Task: estimate the r2SCAN-L result for Ru-site Sr (Sr_Ru) in rutile RuO2 (1 in 8).
Answer: N(E) within ~0.4 eV of E_F 0.599 states/eV per atom

Q: What does HSE06 give for Sr-site Na (Na_Sr) (next to 4 Ag and 3 Ga) in monoclinic Sr2AgGa [No. 11] (1 in 16)?
A: The N(E) within ~0.4 eV of E_F is 0.550 states/eV per atom.